* Ag2AlInO16W4 [P2]: r2SCAN meta-GGA conduction-band effective mass 3.19 m0
* Ca4O8PbSn [P2/m]: r2SCAN+rVV10 conduction-band effective mass 0.44 m0